Computed values

formula  symmetry  functional  computed absorption onset energy minus bandgap [eV]  direct absorption onset at α = 10 μm⁻¹ [eV]  direct absorption coefficient at 589 nm [per μm]  theoretical maximum power conversion efficiency of a 0.5 μm thick solar cell from direct absorption [%]
Cu₃Ta₇O₁₉  P6₃/m  r2SCAN shifted to the HSE06 gap  0.42  3.15  0.00  6.1
AuScS₂  P2/c  r2SCAN shifted to the HSE06 gap  0.67  2.73  0.00  8.1
Ca₂BiIrO₆  R3̄  r2SCAN shifted to the HSE06 gap  0.13  1.33  59  29.1
CsNbBr₆  C2/c  r2SCAN+rVV10 shifted to the HSE06 gap  0.05  2.52  0.00  13.8